Relaxed structures from a DFT study of C on P's site at the P core of the 30° Shockley partial in GaP (F-43m)

They can include metastable forms and reference structures, such as a clean host or a free molecule. Learned potentials proposed many of the starting structures, and made any amorphous part.

The defect in the dipole's cell (CGa288P287, charge -1), relaxed in r2SCAN:
576
Lattice="20.6184 -18.908 0.9328 19.5518 18.908 -0.8187 0 0 15.4207" pbc="T T T"
P 12.017 9.044 -0.343
Ga 27.62 9.839 -0.278
P 16.527 5.891 -0.175
Ga 25.438 6.676 -0.197
P 18.738 9.03 -0.156
P 25.411 9.033 -0.201
Ga 14.26 9.822 -0.224
Ga 20.966 9.815 -0.152
P 14.288 12.189 -0.198
P 21.064 2.741 -0.066
Ga 16.582 3.533 -0.112
Ga 23.281 3.53 -0.092
P 23.22 5.888 -0.145
Ga 18.758 6.671 -0.144
P 20.971 12.174 -0.118
Ga 16.531 12.97 -0.127
Ga 23.193 12.962 -0.147
P 23.211 15.316 -0.073
Ga 14.588 0.389 0.036
Ga 21.169 0.382 0.045
P 16.597 15.332 -0.044
Ga 18.841 16.133 -0.02
P 12.444 -0.458 0.127
Ga 25.826 -2.747 0.23
Ga 12.484 -2.809 0.288
P 28.169 -6.672 0.39
Ga 10.306 -6.026 0.436
P 10.335 -3.718 0.428
P 30.427 -3.448 0.389
Ga 30.409 -5.836 0.481
P 8.07 -6.731 0.57
Ga 5.86 -2.784 0.682
Ga 32.697 -2.7 0.826
P 5.94 -0.418 0.761
Ga 3.799 0.418 0.902
P 39.655 -0.407 1.055
Ga 37.451 0.395 1.116
P 32.872 -0.353 1.227
P 4.077 2.766 1.152
Ga 6.361 3.507 1.209
P 9.222 -0.599 1.338
P 6.395 5.881 1.317
Ga 33.166 3.607 1.44
P 33.199 5.957 1.476
Ga 8.642 6.658 1.503
P 10.985 2.692 1.623
P 30.954 2.888 1.608
Ga 28.758 6.735 1.609
P 28.742 9.08 1.629
Ga 10.895 9.857 1.559
Ga 13.202 3.524 1.734
P 13.161 5.89 1.659
P 26.558 5.904 1.722
Ga 15.397 6.675 1.739
P 15.386 9.039 1.717
Ga 24.301 9.817 1.735
P 17.714 2.744 1.84
P 24.403 2.747 1.839
Ga 19.938 3.527 1.849
Ga 26.613 3.541 1.776
P 19.88 5.886 1.792
Ga 22.105 6.671 1.783
P 22.079 9.03 1.772
Ga 17.622 9.82 1.769
P 17.639 12.182 1.803
P 24.299 12.173 1.763
Ga 19.872 12.97 1.82
P 28.887 -0.39 1.883
Ga 24.53 0.387 1.937
P 19.924 15.331 1.901
Ga 22.153 16.131 1.881
P 15.625 -0.401 2.023
P 22.317 -0.405 1.973
Ga 11.26 0.348 1.96
Ga 17.838 0.387 1.988
P 18.017 -16.143 2.119
Ga 20.243 -15.347 2.087
P 20.229 -3.545 2.108
Ga 15.768 -2.758 2.134
Ga 22.453 -2.762 2.11
P 20.3 -12.985 2.164
Ga 15.864 -12.18 2.221
Ga 22.534 -12.203 2.175
P 15.866 -9.824 2.245
P 22.552 -9.839 2.203
Ga 24.789 -9.059 2.247
Ga 18.087 -9.044 2.204
P 18.064 -6.685 2.188
P 24.779 -6.694 2.221
Ga 20.288 -5.903 2.173
P 13.57 -3.564 2.228
P 26.973 -3.537 2.199
Ga 29.206 -2.709 2.239
Ga 30.942 0.629 2.241
Ga 13.607 -5.918 2.265
Ga 27.015 -5.899 2.29
Ga 9.193 -2.823 2.258
P 29.28 -9.866 2.394
Ga 11.414 -9.057 2.367
P 11.394 -6.706 2.387
P 31.535 -6.668 2.443
Ga 6.962 -5.944 2.508
Ga 7.28 0.355 2.54
P 6.986 -3.598 2.551
Ga 33.788 -5.911 2.652
P 33.842 -3.548 2.735
Ga 36.109 -2.777 2.825
P 2.76 -0.408 2.842
Ga 0.559 0.399 2.909
P 36.344 -0.417 3.026
Ga 34.151 0.365 3.124
P 7.516 2.682 3.132
P 34.251 2.758 3.325
Ga 32.095 6.73 3.423
Ga 9.783 3.436 3.475
Ga 29.886 3.698 3.547
P 9.777 5.831 3.461
P 29.857 6.022 3.538
P 12.016 9.042 3.514
Ga 12.013 6.661 3.562
Ga 14.258 9.827 3.633
Ga 27.632 9.841 3.575
P 14.343 2.74 3.704
P 27.726 2.758 3.697
Ga 16.579 3.525 3.75
P 16.525 5.887 3.682
P 23.227 5.89 3.708
Ga 18.757 6.67 3.713
Ga 25.444 6.684 3.655
P 18.741 9.032 3.698
P 25.416 9.041 3.652
Ga 20.97 9.819 3.704
P 14.28 12.196 3.66
P 20.983 12.181 3.736
Ga 16.524 12.971 3.733
Ga 23.21 12.973 3.707
Ga 27.799 0.375 3.826
P 21.069 2.743 3.786
Ga 23.284 3.53 3.761
P 16.58 15.333 3.822
P 23.267 15.337 3.776
Ga 18.821 16.13 3.841
P 18.99 -0.403 3.908
P 25.602 -0.405 3.904
Ga 14.443 0.387 3.921
Ga 21.198 0.385 3.891
P 21.344 -16.14 4.008
Ga 23.587 -15.349 4.017
Ga 19.108 -2.76 4.027
P 12.194 -0.418 4.024
Ga 16.908 -15.347 4.064
P 16.963 -12.982 4.133
P 23.648 -12.986 4.105
Ga 19.186 -12.196 4.1
P 19.199 -9.833 4.129
Ga 21.428 -9.051 4.127
P 21.409 -6.69 4.11
Ga 16.948 -5.905 4.117
Ga 23.642 -5.911 4.134
P 23.585 -3.551 4.061
P 16.896 -3.547 4.058
Ga 12.426 -2.768 4.135
Ga 25.815 -2.756 4.093
Ga 25.894 -12.214 4.165
P 25.92 -9.842 4.187
Ga 14.757 -9.048 4.185
P 14.734 -6.696 4.177
P 28.173 -6.668 4.244
P 30.443 -3.444 4.239
P 12.541 -9.835 4.264
Ga 28.162 -9.048 4.295
Ga 10.252 -5.875 4.303
Ga 30.415 -5.833 4.334
P 10.201 -3.482 4.3
P 8.06 -6.715 4.423
Ga 5.95 -2.783 4.524
P 6.228 -0.42 4.589
Ga 32.735 -2.732 4.669
Ga 3.976 0.387 4.731
Ga 31.012 0.626 4.723
P 39.594 -0.408 4.924
Ga 37.392 0.398 4.998
P 4.103 2.753 4.997
P 33.065 -0.41 5.073
Ga 6.363 3.517 5.051
P 6.401 5.889 5.162
Ga 33.187 3.615 5.277
P 33.206 5.964 5.333
P 30.99 2.873 5.425
Ga 8.648 6.656 5.35
Ga 10.895 9.86 5.414
P 10.943 2.671 5.511
P 13.149 5.874 5.52
Ga 28.752 6.741 5.489
P 28.74 9.084 5.493
Ga 13.189 3.503 5.602
Ga 26.603 3.545 5.612
P 19.883 5.886 5.647
P 26.553 5.906 5.578
Ga 15.39 6.666 5.595
Ga 22.106 6.669 5.636
P 15.383 9.032 5.571
P 22.078 9.027 5.628
Ga 17.62 9.815 5.623
Ga 24.299 9.81 5.591
P 24.291 12.164 5.625
P 29.065 -0.34 5.727
P 17.722 2.745 5.694
P 24.394 2.746 5.696
Ga 19.944 3.527 5.704
P 17.642 12.178 5.654
Ga 19.874 12.969 5.671
P 19.932 15.331 5.745
Ga 22.162 16.136 5.719
P 15.651 -0.404 5.826
P 22.291 -0.407 5.845
Ga 17.858 0.388 5.811
Ga 24.496 0.386 5.818
Ga 20.233 -15.345 5.944
P 18.004 -16.141 5.978
P 20.296 -12.983 6.02
Ga 22.529 -12.195 6.03
Ga 20.285 -5.905 6.033
P 13.565 -3.562 6.044
P 20.225 -3.546 5.971
Ga 15.768 -2.761 5.972
Ga 22.448 -2.764 5.97
Ga 11.172 0.36 6.047
Ga 15.869 -12.177 6.077
P 15.867 -9.821 6.107
P 22.553 -9.832 6.058
Ga 24.792 -9.053 6.103
Ga 18.088 -9.042 6.063
P 18.061 -6.684 6.05
P 24.786 -6.686 6.076
Ga 13.609 -5.919 6.103
Ga 27.025 -5.887 6.145
P 26.995 -3.519 6.052
Ga 29.234 -2.677 6.087
P 29.283 -9.868 6.246
Ga 11.414 -9.064 6.191
P 11.398 -6.716 6.183
P 31.532 -6.665 6.301
Ga 6.953 -5.966 6.377
Ga 9.162 -2.884 6.37
Ga 33.784 -5.908 6.518
P 6.952 -3.622 6.451
P 33.831 -3.543 6.614
P 2.784 -0.402 6.637
Ga 36.094 -2.765 6.693
Ga 0.579 0.4 6.718
Ga 7.089 0.401 6.664
P 36.281 -0.4 6.924
Ga 34.067 0.423 7.047
P 7.467 2.731 7.012
P 9.158 -0.597 7.06
P 34.24 2.789 7.191
P 9.767 5.842 7.321
Ga 32.086 6.74 7.28
Ga 9.76 3.455 7.359
Ga 29.893 3.597 7.382
P 29.872 5.956 7.385
Ga 12.008 6.663 7.42
P 12.016 9.044 7.368
Ga 27.62 9.835 7.434
P 27.708 2.775 7.542
P 16.53 5.894 7.537
Ga 25.437 6.674 7.514
P 25.41 9.03 7.51
Ga 14.26 9.823 7.488
P 14.289 12.19 7.513
Ga 27.877 0.421 7.619
P 14.366 2.739 7.561
P 21.063 2.74 7.646
Ga 16.589 3.536 7.603
Ga 23.28 3.528 7.62
P 23.219 5.887 7.566
Ga 18.761 6.673 7.568
P 18.739 9.032 7.555
Ga 20.967 9.815 7.56
P 20.971 12.175 7.593
Ga 16.532 12.971 7.585
Ga 23.193 12.96 7.566
P 23.217 15.319 7.636
P 25.662 -0.393 7.73
P 16.599 15.333 7.668
Ga 18.845 16.133 7.693
P 18.946 -0.4 7.778
Ga 14.615 0.391 7.77
Ga 21.164 0.381 7.757
P 21.349 -16.141 7.854
Ga 23.591 -15.35 7.862
Ga 16.91 -15.345 7.927
P 16.873 -3.54 7.918
P 23.595 -3.546 7.914
Ga 19.09 -2.757 7.884
Ga 25.825 -2.747 7.941
P 12.461 -0.44 7.865
P 16.964 -12.981 7.991
P 23.65 -12.988 7.951
Ga 19.188 -12.196 7.958
Ga 25.896 -12.218 8.018
P 19.203 -9.834 7.984
P 25.92 -9.845 8.041
Ga 21.432 -9.051 7.984
Ga 14.743 -9.04 8.042
P 14.714 -6.683 8.037
P 21.415 -6.689 7.965
Ga 16.934 -5.899 7.975
Ga 23.648 -5.908 7.988
Ga 12.489 -2.805 7.994
P 12.519 -9.809 8.126
Ga 28.162 -9.054 8.149
P 28.17 -6.673 8.1
P 30.428 -3.449 8.099
Ga 10.316 -6.049 8.164
Ga 30.409 -5.837 8.192
P 10.342 -3.737 8.171
P 8.07 -6.735 8.28
Ga 5.872 -2.791 8.397
Ga 32.697 -2.701 8.536
P 5.918 -0.414 8.521
Ga 3.771 0.417 8.634
P 39.665 -0.407 8.771
Ga 37.457 0.394 8.828
P 32.873 -0.353 8.937
P 4.066 2.767 8.864
Ga 6.337 3.533 8.932
P 6.388 5.897 9.031
Ga 33.166 3.607 9.15
P 33.2 5.958 9.185
Ga 8.643 6.652 9.217
P 9.215 -0.605 9.319
P 30.954 2.888 9.318
Ga 28.758 6.737 9.321
P 28.741 9.083 9.344
Ga 10.895 9.855 9.272
P 10.978 2.686 9.351
Ga 13.2 3.522 9.45
P 13.157 5.887 9.372
P 26.558 5.905 9.434
P 15.385 9.037 9.429
Ga 24.3 9.814 9.447
Ga 26.613 3.542 9.486
P 19.879 5.886 9.504
Ga 15.394 6.673 9.451
Ga 22.104 6.67 9.494
P 22.079 9.029 9.484
Ga 17.621 9.819 9.48
P 17.64 12.182 9.514
P 24.297 12.17 9.475
Ga 19.873 12.97 9.533
P 28.887 -0.39 9.592
Ga 24.529 0.387 9.647
P 17.712 2.744 9.556
P 24.403 2.747 9.55
Ga 19.937 3.526 9.562
P 19.929 15.332 9.613
Ga 22.161 16.132 9.597
P 22.316 -0.405 9.683
Ga 11.303 0.357 9.742
Ga 17.834 0.387 9.71
P 18.02 -16.143 9.83
Ga 20.245 -15.349 9.8
P 20.228 -3.545 9.818
Ga 15.761 -2.754 9.849
Ga 22.452 -2.763 9.82
P 15.618 -0.397 9.764
P 20.302 -12.986 9.875
Ga 15.864 -12.179 9.931
Ga 22.536 -12.205 9.888
P 22.553 -9.84 9.914
Ga 18.087 -9.044 9.913
P 18.063 -6.685 9.898
P 24.779 -6.696 9.932
Ga 20.287 -5.904 9.883
P 13.557 -3.551 9.946
P 26.973 -3.537 9.909
Ga 29.205 -2.709 9.95
Ga 30.942 0.629 9.949
P 15.866 -9.823 9.955
Ga 24.79 -9.062 9.96
Ga 13.6 -5.908 9.979
Ga 27.015 -5.9 10.001
Ga 9.202 -2.883 10.039
P 29.281 -9.87 10.105
Ga 11.412 -9.049 10.089
P 11.389 -6.697 10.128
P 31.535 -6.669 10.155
Ga 6.96 -5.955 10.222
P 6.981 -3.609 10.27
Ga 7.223 0.372 10.341
Ga 33.787 -5.912 10.363
P 33.842 -3.549 10.445
Ga 36.109 -2.777 10.536
P 2.77 -0.409 10.584
Ga 0.565 0.398 10.633
P 36.345 -0.417 10.735
Ga 34.151 0.365 10.833
P 7.5 2.697 10.843
P 34.252 2.757 11.034
Ga 32.095 6.729 11.134
Ga 9.777 3.42 11.219
P 9.772 5.82 11.176
P 29.857 6.022 11.249
P 12.014 9.036 11.226
Ga 29.886 3.698 11.257
Ga 12.006 6.652 11.278
Ga 14.255 9.823 11.345
Ga 27.633 9.85 11.289
P 14.329 2.732 11.421
P 27.726 2.758 11.407
P 16.52 5.882 11.394
P 23.228 5.892 11.419
Ga 18.753 6.668 11.425
Ga 25.445 6.688 11.367
P 18.74 9.03 11.41
P 25.418 9.046 11.364
Ga 20.969 9.819 11.416
P 14.279 12.192 11.371
P 20.986 12.181 11.448
Ga 16.522 12.969 11.444
Ga 23.213 12.975 11.422
Ga 27.8 0.375 11.536
P 21.07 2.743 11.497
Ga 16.567 3.52 11.464
Ga 23.285 3.532 11.472
P 16.579 15.331 11.532
P 23.274 15.337 11.49
P 18.995 -0.403 11.622
P 25.602 -0.405 11.614
Ga 21.201 0.385 11.602
Ga 18.82 16.129 11.551
P 21.346 -16.141 11.723
Ga 23.589 -15.352 11.739
Ga 19.106 -2.761 11.737
Ga 14.402 0.379 11.668
Ga 16.909 -15.348 11.774
P 16.964 -12.983 11.842
P 23.648 -12.988 11.82
Ga 19.187 -12.197 11.81
P 19.199 -9.834 11.838
Ga 21.429 -9.052 11.838
P 21.41 -6.691 11.819
Ga 16.948 -5.904 11.827
Ga 23.642 -5.912 11.844
P 23.585 -3.552 11.771
P 16.894 -3.548 11.769
Ga 25.815 -2.756 11.803
P 12.143 -0.399 11.835
Ga 25.895 -12.218 11.891
P 25.92 -9.845 11.903
Ga 14.757 -9.045 11.895
P 14.733 -6.693 11.886
P 30.442 -3.445 11.949
Ga 12.405 -2.743 11.853
P 12.543 -9.837 11.977
Ga 28.162 -9.05 12.006
P 28.172 -6.669 11.954
Ga 10.243 -5.834 12.049
Ga 30.414 -5.834 12.044
P 8.061 -6.705 12.141
P 10.181 -3.437 12.101
Ga 5.961 -2.784 12.254
Ga 32.734 -2.732 12.378
P 6.27 -0.432 12.372
Ga 31.011 0.626 12.432
Ga 4.011 0.382 12.48
P 39.588 -0.409 12.638
Ga 37.388 0.398 12.709
P 4.11 2.749 12.716
P 33.064 -0.41 12.782
Ga 6.379 3.488 12.798
P 6.406 5.87 12.884
Ga 33.187 3.612 12.986
P 33.207 5.961 13.042
P 30.99 2.872 13.135
Ga 8.647 6.656 13.063
Ga 10.894 9.859 13.125
P 10.892 2.587 13.24
P 13.131 5.842 13.231
Ga 28.753 6.742 13.199
P 28.74 9.085 13.204
Ga 13.139 3.453 13.315
Ga 26.604 3.546 13.322
P 26.554 5.907 13.288
Ga 15.373 6.648 13.305
Ga 22.109 6.674 13.346
P 15.376 9.02 13.281
P 22.084 9.034 13.338
Ga 17.614 9.808 13.333
Ga 24.306 9.825 13.302
P 24.309 12.183 13.337
P 29.065 -0.34 13.437
P 17.721 2.745 13.403
P 24.396 2.747 13.406
Ga 19.944 3.529 13.413
P 19.884 5.888 13.357
P 17.639 12.173 13.365
Ga 19.872 12.966 13.381
Ga 22.161 16.132 13.43
P 15.657 -0.408 13.537
Ga 17.859 0.388 13.521
Ga 24.499 0.387 13.528
P 19.93 15.328 13.454
P 22.295 -0.407 13.555
P 18.003 -16.141 13.689
Ga 20.233 -15.345 13.657
P 20.296 -12.983 13.731
Ga 22.529 -12.196 13.744
Ga 20.286 -5.905 13.742
P 20.226 -3.546 13.68
Ga 15.763 -2.765 13.683
Ga 22.449 -2.764 13.68
Ga 15.87 -12.177 13.786
P 15.868 -9.822 13.815
P 22.552 -9.833 13.769
Ga 24.792 -9.053 13.816
Ga 18.089 -9.043 13.772
P 18.063 -6.685 13.759
P 24.786 -6.686 13.787
Ga 13.61 -5.913 13.813
P 13.562 -3.56 13.752
P 26.995 -3.519 13.761
Ga 29.234 -2.677 13.797
Ga 11.415 -9.064 13.901
P 11.401 -6.718 13.896
Ga 27.025 -5.887 13.855
Ga 10.854 0.224 13.918
P 29.282 -9.868 13.957
P 31.532 -6.666 14.011
Ga 6.974 -5.923 14.093
Ga 33.783 -5.909 14.227
P 6.993 -3.576 14.179
Ga 9.145 -2.586 14.188
P 33.829 -3.544 14.324
Ga 36.092 -2.765 14.403
P 2.777 -0.405 14.35
Ga 7.389 0.258 14.423
Ga 0.576 0.401 14.427
P 36.275 -0.401 14.633
P 7.505 2.666 14.733
C 9.154 -0.624 14.842
Ga 34.064 0.423 14.757
P 34.239 2.788 14.901
P 9.77 5.854 15.031
Ga 32.087 6.735 14.988
Ga 9.751 3.474 15.059
Ga 29.893 3.595 15.092
P 29.872 5.954 15.094
Ga 12.009 6.664 15.127
Ga 27.878 0.421 15.33
P 14.358 2.735 15.265
P 27.708 2.775 15.252
P 25.663 -0.393 15.441
P 18.954 -0.401 15.483
P 21.351 -16.141 15.565
Ga 23.595 -15.353 15.576
Ga 16.908 -15.344 15.637
P 16.877 -3.543 15.625
P 23.595 -3.545 15.624
Ga 19.093 -2.758 15.593
P 16.963 -12.98 15.701
P 23.651 -12.989 15.663
Ga 19.187 -12.195 15.668
Ga 25.9 -12.223 15.731
P 19.203 -9.833 15.694
Ga 21.431 -9.05 15.694
P 14.719 -6.687 15.743
P 21.415 -6.689 15.675
Ga 16.937 -5.902 15.684
Ga 23.647 -5.906 15.698
P 12.523 -9.816 15.831
P 25.92 -9.849 15.753
Ga 14.745 -9.043 15.75
Ga 28.161 -9.053 15.859
